Crystal & Space group & Case & Functional & Remark & Result \\
\hline
ordered Mg$_{0.8}$Zn$_{0.2}$Se & R3m, #160 & magnesium on the zinc site, in the growth that favours it most & r2SCAN+rVV10 with HSE06 band edges & - & formation energy with the Fermi level at midgap -0.09 eV \\
MgSeS (S content 75.6%) & F$\bar{4}$3m, #216 & randomly substituted solid solution & r2SCAN+rVV10 & - & mean Mg–Se NN distance 2.55 Å; mean Mg–S NN distance 2.45 Å \\
ordered In$_{0.5}$Ga$_{0.5}$N(010) & Pmc2$_{1}$, #26 & terminated by N over Ga & r²SCAN & - & outward relaxation of surface N atoms relative to the slab center -0.03 Å \\
ScYO$_{3}$ & Ibca, #73 & magnesium substituting for yttrium, site 8e at 0 0.25 0.04 & r2SCAN with HSE06 band edges & further charges may be stable & unpaired electron count at charge +1 0.00; unpaired electron count at charge 0 1; unpaired electron count at charge -1 0.00 \\
beta-Ga$_{2}$O$_{3}$ & - & carbon substituting for oxygen complexed with titanium substituting for gallium & r²SCAN & the host may rearrange around C_O–Ti_Ga(+5); C_O–Ti_Ga(+5) may not be converged & charge-state transition level (3+/5+) referenced to the VBM 0.80 eV \\
C$_{16}$H$_{12}$K$_{2}$O$_{6}$ & P2$_{1}$/c, #14 & vacancy on the oxygen sublattice, site 4e at 0.42 0.24 0.42, in equilibrium with the phases into which the crystal would decompose & r2SCAN+rVV10 with HSE06 band edges & Its formation energy is below zero at every Fermi level, so either the crystal takes up this defect in bulk, or a competing phase that would limit it isn't listed & E$_{f}$(q = 0, E$_{F}$ = E$_{VBM}$) -0.52 eV; E$_{f}$(q = -1, E$_{F}$ = E$_{VBM}$) 4.40 eV \\
WMg$_{3}$N$_{4}$ & Pmn2$_{1}$, #31 & vacancy on the nitrogen sublattice, site 2a at 0 0.14 0.6 & r2SCAN with HSE06 band edges & further charges may be stable & E$_{ZPL}$ (hole capture, initial charge 0) 3.22 eV; Franck-Condon shift d$_{FC}$ for capture of a hole by a center of charge 0 0.59 eV; mean energy of the phonons coupled to hole capture by a centre of charge 0 74 meV; S (Huang–Rhys, lower bound) for h⁺ capture at q = 0 8.0; classical activation barrier to radiationless hole capture at a centre of charge 0 2.96 eV; emission peak energy for radiative hole capture in charge state 0 2.64 eV \\
BiSb3Te6 & Cm & interstitial Bi, in the growth that favours it most & r2SCAN+rVV10 with HSE06 band edges & further charges may be stable & formation energy with the Fermi level at midgap 1.93 eV \\
VSnMnF$_{6}$(10$\bar{1}$2) & P$\bar{3}$1c, #163 & terminated by 2 F over 2 F and MnV & r2SCAN+U & - & surface formation energy 0.3 J/m² \\
diamond cubic Si & - & tin on a lattice site complexed with tellurium on a lattice site & r²SCAN & - & minimum energy found with respect to the nearest pair for charge +2 and defect–defect distance 3.85 Å 0.21 eV; minimum energy found with respect to the nearest pair for charge +2 and defect–defect distance 4.52 Å 0.18 eV; minimum energy found with respect to the nearest pair for charge +2 and defect–defect distance 5.45 Å 0.20 eV \\
HgBeTe₂ & I4̄2d, No. 122 & Hg on the Te site (Hg_{Te}) & r2SCAN+rVV10 with HSE06 band edges & further charges may be stable & charge-state transition level (0/2+) referenced to the VBM 0.67 eV; charge-state transition level (0/2+) under the CBM 1.23 eV; charge-state transition level (2-/0) referenced to the VBM 1.32 eV; charge-state transition level (2-/0) under the CBM 0.59 eV \\
RbLiHfS3 & Cmcm & Hf on Li's site & HSE & further charges may be stable & charge-state transition level (2+/3+) referenced to the VBM 1.90 eV; charge-state transition level (2+/3+) under the CBM 0.61 eV; charge-state transition level (1+/2+) referenced to the VBM 2.05 eV; charge-state transition level (1+/2+) under the CBM 0.47 eV \\
thortveitite (Sc$_{2}$Si$_{2}$O$_{7}$) & - & (111) face, terminated by O over ScO & r²SCAN & - & calculated surface band gap 4.49 eV \\
ordered Cd$_{0.8}$Zn$_{0.2}$Te & R3m, #160 & tellurium on the zinc site & DD-RSH-CAM & - & charge-state transition level (1+/2+) referenced to the VBM 0.24 eV; charge-state transition level (1+/2+) under the CBM 1.74 eV; charge-state transition level (0/1+) referenced to the VBM 0.52 eV; donor ionization energy (0/1+) 1.47 eV; acceptor ionization energy (1-/0) 1.59 eV; charge-state transition level (1-/0) under the CBM 0.40 eV \\
Sr2CuO2Br & R-3m & Sr on Cu's site, in the growth that favours it most & r2SCAN with HSE06 band edges & - & formation energy with the Fermi level at midgap 2.45 eV \\
GaP & - & He migration by the interstitial mechanism, zinc-blende, charge 0 & RPA+ on r2SCAN's orbitals & - & three-dimensional diffusion barrier 0.78 eV \\